DFT results

GaP, defect pair of a vacant gallium site and a sulfur-on-phosphorus substitution (Va_Ga–S_P), charge -1, spin 1/2, about Cs symmetry, nucleus: P with 4 Ga at 2.36 to 2.41 Å, 3.98 Å from the atom with the most spin, mean of 2 alike
functional: DFT-HSE06
remark: the isotropic part lacks core polarization
isotropic ³¹P hyperfine coupling constant: 33.8 MHz
b(³¹P) (A∥ = a + 2b): 14.9 MHz